First-principles data

Compound; Case; Functional; Remark; C_Q(¹⁷O) [MHz]
amorphous InGaZnO4 generated with a cooling rate of 270 K/ps; "O atom (bonded to 3 In; 2.75 Å from the defect) at an O vacancy holding two H (charge 0; as two H on metals; the missing O was bonded to 2 In and 2 Zn; nearest metals Zn at 1.8 Å, Zn at 2.0 Å, In at 2.2 Å, Ga at 3.4 Å and Ga at 3.5 Å)"; LAK on r²SCAN geometries; "such values missed their lab check; a learned potential made the glass; includes a lasting rearrangement of the glass"; 5.28